First-principles data

orthorhombic SrYTi2O6 in Pmn2_1
functional: DFT-r2SCAN
modulus of rigidity: 92 GPa
E-modulus: 239 GPa

monoclinic PbBiMnO4 in P2_1/c, temperature: 300
functional: DFT-HSE06
4-phonon scattering normalised by total scattering for heat-transporting modes at 300 K (phonon Boltzmann equation, HSE06 hybrid DFT): 21.6 %
Λ50 at 300 K (phonon BTE, HSE06): 2.0 nm

orthorhombic MgCdSb4 in F222
functional: DFT-HSE06
computed energy band gap: 1.0 eV

HfOS in Pnma, wavelength: 355, thickness: 2000, diameter: 80, bias: 5, gap: HSE06, bands: semilocal
functional: AMSET (on r2SCAN's bands)
photodiode electron mobility μn: 26.3 cm² V⁻¹ s⁻¹
hole mobility in the photodiode: 42.9 cm² V⁻¹ s⁻¹

tetragonal Na2BaCoO4 in I-42m
functional: r2SCAN+U
enthalpy of formation: -1.8 eV per atom

zircon-type ScVO4
functional: r2SCAN+U
modulus of rigidity: 47 GPa
E-modulus: 129 GPa

rhombohedral KLuO2 in R-3m
functional: DFT-r2SCAN
modulus of rigidity: 61 GPa
E-modulus: 151 GPa

monoclinic La2TiTaO3N3 in Pc
functional: DFT-r2SCAN
computed Eg^dir: 1.79 eV

WFe2B2 in P4/mbm
functional: DFT-r2SCAN
maximum magnetic moment on an individual atom: 2.77 μ_B
magnetisation μ0M: 0.88 T
absolute value of the spin polarization at EF: 30 %
energetic preference for ferromagnetism over the lowest-lying alternative ordering: -15 meV per magnetic atom

tetragonal MgBeC in P4/nmm, temperature: 300
functional: Boltzmann equation in r2SCAN+rVV10
r²SCAN+rVV10 κl,avg at T = 300 K: 13.8 W/(m·K)
smallest principal value of the lattice thermal conductivity tensor at 300 K from the Boltzmann transport equation with r²SCAN: 11.26 W/(m·K)
max/min LTC anisotropy at 300 K (DFT-r2SCAN + BTE): 1.34
⟨Γ/ω⟩ (phonon BTE, r2SCAN, 300 K): 1.44 %
Wigner coherence term as a fraction of the total lattice thermal conductivity at 300 K (r2SCAN, Boltzmann transport): 3.04 %

O1-CoO2 in P-3m1
functional: r2SCAN+U+rVV10
modulus of rigidity: 44 GPa
E-modulus: 111 GPa

cubic Ti4O3N in Pm-3m
functional: r2SCAN, for the best-conducting or the mean polarisation
lowest plasmon energy ħω_p (highest-conductivity or averaged polarization): 4.22 eV

Zn4Se3S in P-43m
functional: r2SCANh
remark: without LO-TO splitting
highest phonon wavenumber at q = 0 (without LO–TO splitting): 287 1/cm

NbBO4 in I41/amd, temperature: 300
functional: Boltzmann equation in the hybrid HSE06
mean phonon thermal conductivity at 300 K from Boltzmann transport with the HSE06 hybrid functional: 40.51 W/(m·K)
smallest principal value of the lattice thermal conductivity tensor at 300 K (HSE06): 36.1 W/(m·K)
max/min LTC anisotropy at 300 K (DFT-HSE06 + BTE): 1.37
HSE06-BTE average phonon linewidth normalized by frequency at 300 K: 0.62 %
κC/(κP + κC) at 300 K (phonon BTE, HSE06): 1.27 %

Mg6MnO8 in Fm-3m
functional: DFT-HSE06
volume per atom: 10 Å³/atom

rhombohedral W2Se3S in R3m
functional: r2SCAN+rVV10
modulus of rigidity: 38 GPa
E-modulus: 92 GPa